According to HSE03, orthorhombic HfN2Zr3 (Amm2) has a DOS within ~0.4 eV of E_F of 0.380 states/eV per atom.
At the GGA-PBEsol level, trigonal CoRh2 (P-3m1) shows a lowest zone-centre optic mode frequency (negative when imaginary) of 76.42 cm-1.
According to r²SCAN, neutral antisite Ta on the Mo sublattice (Ta_Mo) (site 5 of 5) in tetragonal Mo14TaW (P4/mmm) (supercell of 32 atoms) has a DOS within ~0.4 eV of E_F of 0.511 states/eV per atom.
According to HSE06, Hf4Co7Ge6 (Im-3m) has a DOS within ~0.4 eV of E_F of 0.418 states/eV per atom.
At the r²SCAN+rVV10 level, S substituting for O in CaMn3V4O12 (Im-3) (1 in 24) shows a substitution energy E_sub of 4.16 eV.
At the r²SCAN level, a neutral O monovacancy (V_O) (next to 1 Pb and 2 Ti) in tetragonal O4PbTi (I41md) (24-atom cell, chemical potentials of the pure elements) (remark: doubtful: the cell's symmetry or starting geometry may have kept it from a lower structure) shows a formation energy of 1.41 eV.
At the rVV10 level, monoclinic NbS2Se2W (C2/m) (remark: without LO-TO splitting) shows a top zone-centre optical mode of 367 cm-1.
At the optB88-vdW level, the (100) surface plane of monoclinic ZrS2 (zirconium disulfide) (P21/m) (thickness t = 14.4 Å) (remark: doubtful: it includes the strain energy of another functional's geometry) shows a γ_surf of 0.45 J m⁻².
According to PET-OMat-S (machine-learned potential), a neutral Ca monovacancy (V_Ca) in monoclinic Ca2O8Ru3 (C2/m) (26-atom cell, chemical potentials of the pure elements) has a formation energy of 5.77 eV.
At the GGA-PBEsol level, Co on the Cr site (Co_Cr) (4-fold site) in tetragonal Cr5CuSe8 (I-4m2) (sublattice concentration 1/10) shows a unit-cell parameter a of 7.267 angstrom, a cell length c of 10.23 angstrom, an average bond length at the dopant site (4 nearest neighbors) of 2.302 angstrom and a relative change in mean atomic volume of -1.752 %.
According to GGA-PBEsol, Li substituting for Zn (site 2 of 2) in MgZn2O3 (P21/m) (1 in 8) has a substitution energy E_sub of -0.01 eV.
At the r²SCAN+D3(BJ) level, Ge on the P site (Ge_P) in orthorhombic F2NP (Cmc21) (sublattice concentration 1/8) shows a unit-cell parameter a of 8.450 angstrom, a unit-cell parameter b of 5.218 angstrom, a cell length c of 4.966 angstrom, an average bond length at the dopant site (4 nearest neighbors) of 1.755 angstrom and a relative change in mean atomic volume of 1.991 %.